{"compound": "RaSnO3", "space_group": "Pm-3m", "method": "HSE06 with spin-orbit coupling", "linear coefficient of the conduction edge's spin splitting in HSE06 [eV Å]": 0.00, "share of Rashba's pattern in the conduction edge's spins in HSE06 [%]": 0.00, "valley splitting of the valence edge in HSE06 [meV]": 0.000, "excess of the least direct gap over the band gap with spin-orbit coupling in HSE06 [eV]": 0.00}